## initially clean W(110) surface with Cl at a coverage of 7.1 × 10¹⁴ cm⁻², recoil ejection of WCl2 from the surface, WCl2 incl. shared ligands, outward surface-normal recoil of 11.87 eV (one trajectory), 10 W-W and 4 Cl-W surface bonds, W 1.93 Å below the top atom, 0.85 nm² cell, 0 K
r2SCAN molecular dynamics results
normal kinetic energy of WCl2 at 207.97 fs: 0.80 eV
normal kinetic energy of WCl2 at 283.88 fs: 0.43 eV